First-principles data

(11-20) Cd₂SSe₂Zn surface [P3m1], 6.2 Å thin film by HSE06 => VBM depth below vacuum 6.33 eV